Computed values

a-HfO2 with an OH site density of 6.7 sites/nm², reaction HfCl4 → HfCl3* + Cl* at a full inhibitor layer of methanethiol (bound by MeSH + OH* → CH3S* + H2O; 3.3 per nm²), less one molecule per cell,, supercell area 1.19 nm², p_gas = 10 Pa by transition-state theory on rev-vdW-DF2//r²SCAN+rVV10 (remark: not checked against measurements; one patch of a glass that a learned potential made; with estimated vibrations) → base-10 logarithm of the unimolecular rate constant from the adsorbed state in s⁻¹ at 250 °C 4.9